Calculations on a sheet of LaFI2 (bilayer, 180° twist, I on top of La) with DFT-LDA yield an IP of 6.68 eV. Calculations on a sheet of NpO2F2 (two layers, parallel, O over O) with HSE03 yield an IP of 9.42 eV. Calculations on a sheet of Po3Bi2 with DFT-LDA yield an IP of 5.05 eV. Calculations on a sheet of CaTlSCl (two layers, turned 180°, Tl over S) with rev-vdW-DF2 (remark: doubtful) yield an IP of 7.11 eV.